First-principles data

HfZrO4 (Pc), Ta on Hf's site next to a vacancy of O, polar orthorhombic phase, Hf and Zr in alternate (001) planes, charge 0, spin 1/2, on the O site with 2 Hf and 2 Zr at a mean 2.19 Å, about C1 symmetry, nucleus: Zr with 6 O at 2.07 to 2.21 Å, 3.32 Å from the atom with the most spin; HSE (remark: not checked against measurements); quadrupole coupling eQVzz/h of ⁹¹Zr -40.5 MHz; field-gradient asymmetry η 0.24
surface reaction between Al(CH$_{3}$)$_{3}$Cl* and NiCl* giving Al(CH$_{3}$)$_{2}$Cl* and Ni(CH$_{3}$)Cl* on nickel (111); r2SCAN+rVV10//rev-vdW-DF2 (remark: this method puts whole depositions too far uphill; a bond is so stretched that an adsorbate may be little more than its pieces; a pose with a barely broken bond is lower); reaction energy (each species adsorbed separately) -0.31 eV
otherwise hydrogen-covered silicon (110) face, band of the bend of SiH bonded to Ge and two Si (2 modes per cell) beside the reacting site before the step SiHCl3(g) → SiHCl2* + Cl* (at two bonded surface atoms (bare Ge and bare Ge)), 1.3 nm² per periodic cell; rev-vdW-DF2 (remark: not checked against measurements); infrared intensity (per cell, field normal to the surface) 0.9 km/mol
NH$_{2}$OH + SiH(OH)$_{2}$(SiH$_{3}$) → Si(OH)$_{2}$(ONH$_{2}$)(SiH$_{3}$) + H$_{2}$ (in water), in pure water, 1 M undissociated molecules, continuum solvation only; r2SCAN-D4/SMD//B3LYP-D4 (remark: checked against only a few measurements); Gibbs energy of reaction at 25 °C -86.1 kJ/mol
β-Ga2O3 (C2/m), Be on Ga's site next to Zr on Ga's site, in its lowest form at each charge; r²SCAN (remark: the supercell may bias an open shell's anisotropy; not checked against measurements); lowest principal value of the elastic dipole (positive if it expands the crystal) (charge +1, Fermi level at the valence band top) 0.5 eV; middle principal value of the elastic dipole (positive if it expands the crystal) (charge +1, Fermi level at the valence band top) 1.5 eV; highest principal value of the elastic dipole (positive if it expands the crystal) (charge +1, Fermi level at the valence band top) 2.8 eV
SnSSe/SnSe$_{2}$ heterobilayer (SnSSe on top, Se-Sn-S from the bottom) with the top layer slid 5/12 of the long cell diagonal from AbC CbA stacking, heterostructure strained to a common lattice, labels start at the bottom plane, capital letters mark anions, AbC AcB stacking sits at 1/3; r2SCAN+rVV10 (remark: not checked against measurements); energy relative to AbC AcB stacking 11.07 meV per unit cell; interlayer spacing between the facing atomic planes 3.205 Å; electrostatic potential step (vacuum above minus below) -292.5 mV
monoclinic hafnium(IV) oxide, Ir-for-Hf substitution (IrHf), charge -2, spin 1/2, about C1 symmetry, nucleus: Hf with 7 O at 2.04 to 2.21 Å, 3.56 Å from the atom with the most spin; HSE (remark: hardly checked against measurements for such a metal; this charge is never the stable one; the isotropic part lacks core polarization); principal ¹⁷⁷Hf hyperfine value (smallest in size) 4.48 MHz; principal ¹⁷⁷Hf hyperfine value (middle in size) 4.60 MHz; principal ¹⁷⁷Hf hyperfine value (largest in size) 5.84 MHz
amorphous HfO2 on amorphous SiO2, O atom (bonded to 1 O at 1.45 Å and 3 Hf at 2.19 to 2.27 Å; bonded to the added O; 3.0 Å into the amorphous HfO2 from the interface) at interstitial O (charge 0; 3.4 Å into the amorphous HfO2 from the interface) in a stack; r2SCAN ΔSCF on HSE06 geometries (remark: atoms' shifts narrowly missed their lab check; one small model of the interface); core-level O 1s binding-energy shift (relative to the mean line inside the amorphous HfO2 without the defect) 2.69 eV
unpassivated In$_{0.5}$Ga$_{0.5}$As(110) surface, etch step *Ga + *AsH2 + HCl(g) → *Ga-Cl + AsH3(g) (HCl turning AsH2 into AsH3, with its Cl going to Ga; once the site has reacted with 2 HCl), A$_{cell}$ = 1.46 nm²; HSE06-D3(BJ)//r2SCAN+rVV10 (remark: not checked against measurements; a better way to the gas may need less; includes a rearrangement after desorption; the alloy is an ordered stand-in); desorption energy of the gaseous product -0.26 eV
bond-breaking step (CH3)2NNH2* → CH3N(CH2)NH2* + hydrogen adatom on molybdenum (110) with a preadsorbed N(CH3)2 density of 4.5 nm⁻², 1.12 nm² surface supercell; RPBE//rev-vdW-DF2 (remark: the barrier may be too high, as the path starts above the reactants' lowest state; the layer rearranges into a higher form than its reference, and a lower one may exist); energy of the transition state relative to the gas-phase reactant 2.29 eV; energy of the transition state less that on the clean surface, both relative to the gas 2.27 eV
hydroxylated m-ZrO$_{2}$(-111) slab with 4.5 bridge-bonded OH per nm² of surface, Zr atom (in Br3Zr; bonded to 3 Br, and to 3 O of the surface) of the adsorbed product of the step O-H* + ZrBr4 → O-ZrBr3* + HBr, surface concentration Γ = 0.75 nm⁻²; r2SCAN ΔSCF on r2SCAN+rVV10 geometries (remark: its lab check passed, but had no case like this; the product may have lower forms; less sure for a transition metal in a compound); core-level Zr 3d5/2 binding-energy shift (relative to the substrate's own line) 0.34 eV; initial-state part of the Zr 3d5/2 shift (relative to the substrate's own line) 0.43 eV; final-state (screening) part of the Zr 3d5/2 shift (relative to the substrate's own line) -0.09 eV
amorphous Si3N4 with 4.3 F and 4.3 NH per nm², band of the N-H stretch of NH bonded to two Si (2 modes per cell), 1.2 nm² per periodic cell; rev-vdW-DF2 (remark: not checked against measurements; one small patch, and a learned potential made the glass); infrared intensity (per cell, field normal to the surface) 30 km/mol
HfO$_{2}$ (polar orthorhombic Pca2₁) doped with La on 6.25% of the cation sublattice and charge-balanced by vacancies on 1.56% of O sites, (001) thin film, in-plane biaxial strain -2%, one Hf$_{30}$La$_{2}$O$_{63}$ quasirandom supercell, homogeneous ferroelectric switching with the path passing through the tetragonal polymorph; r2SCAN+rVV10 (remark: not checked against measurements; the tetragonal structure is distorted); switching barrier 80.8 meV per formula unit; energy of the reversed state relative to the start, with the dopants left in place 54.3 meV per formula unit; spontaneous polarization (half the charge switched along c) 52.8 μC/cm²
α-cristobalite SiO$_{2}$(101) surface with 4.9 single silanol groups per nm², band of the Mo-O stretch of O bonded to Mo (one mode per cell) at the reacting site after the step O-MoOCl3* + NH3 → O-MoOCl2(NH2)* + HCl (earlier: MoOCl4 binds at O-H and loses Cl as HCl), 1.6 nm² per periodic cell; rev-vdW-DF2 (remark: not checked against measurements; the product may have lower forms); infrared intensity (per cell, field normal to the surface) 0.5 km/mol
freestanding (100)-oriented film of GeO$_{2}$ in the α-PbO$_{2}$ structure (Pbcn, 6 cation layers thick), orientation given for a 4.3 × 5.3 × 4.8 Å bulk cell, each surface carrying 1 adsorbed H$_{2}$O per 25 Å²; PBEsol on r2SCAN+rVV10 geometries (remark: not checked against measurements); energy relative to the bulk rutile (P42/mnm) phase and free H2O at 0 K 200.1 meV per cation; energy of the crystal that it was cut from relative to the bulk rutile (P42/mnm) phase 98.0 meV per cation
the reaction SiHCl3* → SiHCl2* + Cl* on Si-terminated tetragonal WSi2(112) precovered with 14.5 Si per nm², 1.24 nm² cell; harmonic transition-state theory on r2SCAN+rVV10//rev-vdW-DF2 (remark: the same calculation in rev-vdW-DF2 missed its lab check on clean surfaces' barriers; an adsorbed state may be short-lived; the search may have missed a lower arrangement of the layer; the saddle is mainly another motion than the bond's breaking); log10 of the forward rate constant in s⁻¹ (200 °C) 7.5; log10 of the forward rate constant in s⁻¹ (300 °C) 8.3; log10 of the forward rate constant in s⁻¹ (400 °C) 8.9
amorphous oxide with a metal composition of In:Ga:Zn = 2:3:1, O atom (bonded to 2 In and 1 Zn; to 2 In, 1 Ga and 1 Zn without the defect; 2.78 Å from the defect) at interstitial H (charge -1; as a hydroxyl; nearest metals In at 2.6 Å, Ga at 2.6 Å, In at 2.7 Å, Ga at 2.8 Å and In at 2.8 Å); r²SCAN (remark: such values missed their lab check; a learned potential made the glass; metals trap two of the electrons, and in HSE06 such forms are almost never as stable as charge +1; includes a lasting rearrangement of the glass); quadrupole coupling C_Q of ¹⁷O 4.50 MHz; field-gradient asymmetry η 0.66
CH$_{3}$CH(CH$_{3}$)OH* dissociation to CH$_{3}$CH(CH$_{3}$)O* + H* on CH$_{2}$CHCH$_{2}$/Ir(111) with 2.9 CH$_{2}$CHCH$_{2}$ species/nm², slab cell with a surface area of 1.03 nm²; optB88-vdW//rev-vdW-DF2 (remark: the same calculation in rev-vdW-DF2 missed its lab check on clean surfaces' barriers; any barrier to entering the layer is left out); energy of the transition state relative to the gas-phase reactant -0.04 eV
bare Ge(100), with buckled dimers (p(2×2)), C atom (bonded to 3 H and C; 3.1 Å above the adsorbate-free surface's top heavy atom) of intact adsorbed AlEt3, coverage 0.78 per nm²; r2SCAN on r2SCAN+rVV10 geometries (remark: at best metastable, as a reacted form is lower); Bader charge of C (ground state) 0.02 e; Bader charge of C (with the core hole, counting its charge) -1.10 e; adsorbate's gain of Bader electrons with the core hole (which overstates the charge transfer) 0.13
amorphous In-Ga mixed oxide with a molar In-to-Ga ratio of 1:5, hydroxyl's H at interstitial H (charge -1; with two electrons trapped on metals); HSE06 on r2SCAN geometries (remark: such values missed their lab check, which had only other elements; a learned potential made the glass; some sites may ionize in a larger cell; some sites aren't minima in HSE06; most sites include a lasting rearrangement of the glass; most sites are probably less stable than at charge +1); size of the quadrupole coupling C_Q of ²H (mean over 33 sites) 0.249 MHz; size of the quadrupole coupling C_Q of ²H (lowest of 33 sites) 0.153 MHz; size of the quadrupole coupling C_Q of ²H (highest of 33 sites) 0.310 MHz; scatter (1σ) of the size of the quadrupole coupling C_Q of ²H (over 33 sites) 0.041 MHz; size of the quadrupole coupling C_Q of ²H (mean over the 11 sites where its O is bonded to 2 Ga) 0.240 MHz; size of the quadrupole coupling C_Q of ²H (mean over the 4 sites where its O is bonded to 3 Ga) 0.270 MHz
amorphous In-Ga-Zn oxide (In:Ga:Zn = 10:1:1), O atom (bonded to 3 In; 2.67 Å from the defect) at an O vacancy with one H 2.1 Å away (charge -1; as H on metal; the missing O was bonded to 3 In and 1 Zn; the metals nearest to the vacant site are In at 1.6 Å, In at 1.8 Å, Zn at 2.4 Å, In at 2.8 Å and In at 3.5 Å); HSE06 on r2SCAN geometries (remark: such values missed their lab check; a learned potential made the glass; it may ionize in a larger cell; metals trap two of the electrons, and in HSE06 such forms are almost never as stable as charge +1); quadrupole coupling C_Q of ¹⁷O 5.05 MHz
SiCl$_{4}$* → SiCl$_{3}$* + Cl* over RuSi(110) in the CsCl structure type, Ru/Si-terminated, carrying 6.2 CO/nm², slab cell with a surface area of 0.97 nm²; harmonic transition-state theory on rev-vdW-DF2 (remark: this method missed its lab check on clean surfaces' barriers; may be too fast, as any rise to the separated fragments isn't counted; DFT didn't follow the whole path); log10 of the forward rate constant in s⁻¹ (200 °C) 0.0; log10 of the forward rate constant in s⁻¹ (300 °C) 2.1; log10 of the forward rate constant in s⁻¹ (400 °C) 3.5; log10 of the reaction probability per collision from the gas (300 °C, if the layer doesn't block it) -10.2
amorphous In-Zn mixed oxide with a molar In-to-Zn ratio of 1:3, O atom (bonded to 2 In and 2 Zn; 3.41 Å from the defect) at an O vacancy (charge +2; the missing O was bonded to 1 In and 3 Zn; nearest metals Zn at 2.1 Å, Zn at 2.1 Å, In at 2.5 Å, Zn at 2.8 Å and In at 3.3 Å); HSE06 on r2SCAN geometries (remark: such values missed their lab check; a learned potential made the glass); quadrupole coupling C_Q of ¹⁷O 2.78 MHz
a-TiSi$_{2}$O$_{6}$, one NH3 molecule, at one cell's bottleneck, in a ring of 3 Ti, 3 Si and 6 O atoms, centred 1.84 Å from the nearest atom of the undisturbed glass, closest contact H to O 2.00 Å, at the transition state; r2SCAN+rVV10 (remark: a learned potential made the glass); harmonic wavenumber of the guest with the glass held still (7th highest mode) 660 cm-1; harmonic wavenumber of the guest with the glass held still (8th highest mode) 610 cm-1; harmonic wavenumber of the guest with the glass held still (9th highest mode) 460 cm-1; harmonic wavenumber of the guest with the glass held still (10th highest mode) 380 cm-1; harmonic wavenumber of the guest with the glass held still (11th highest mode) 160 cm-1